* Hf1 In1 Sb1 (P4/nmm): PET-OMat-S (machine-learned potential) volume per atom 24.6 Å^3/atom
* Ag1 Au1 O2 (Cmcm): PBEsol (remark: doubtful: it relaxed to a cell whose proportions differ from the given one's by over 8%) volume per atom 14.8 Å^3/atom
* TiNb2RuN2 (Imm2): SevenNet-0 (machine-learned potential) volume per atom 12.9 Å^3/atom
* Ag5 Cu3 (P4/mmm), -0.75% axial strain in the [110] direction: r2SCAN+D4 volume per atom 14.9 Å^3/atom